Ta4Se7S (Cm) by MS-PBEl (remark: doubtful: it includes the strain energy of another functional's geometry) => alloy formation enthalpy from the R-3m parent compounds TaS2 and TaSe2 0.424 meV/atom